Simulation summary

[Boltzmann equation in PET-MAD, on a structure that the potential relaxed and DFT didn't] platinic oxide (C2/m), temperature: 300: mean lattice thermal conductivity at 300 K by the Boltzmann equation in a learned potential = 55.53 W/(m K), lattice thermal conductivity in its best direction at 300 K by the Boltzmann equation in a learned potential = 101.08 W/(m K), lattice thermal conductivity in its worst direction at 300 K by the Boltzmann equation in a learned potential = 24.01 W/(m K), ratio of the best direction's lattice thermal conductivity to the worst's at 300 K by the Boltzmann equation in a learned potential = 4.21, mean lattice thermal conductivity with one isotope of each element at 300 K by the Boltzmann equation in a learned potential = 56.27 W/(m K), mean width of the phonons, as a share of their frequency, at 300 K by the Boltzmann equation in a learned potential = 0.5 %